Computed values

Formula; Symmetry; Method; Resistivity times mean free path along worst axis [×10⁻¹⁶ Ω m²]
InScY2N; P4/mmm; DFT-r2SCAN; 22.0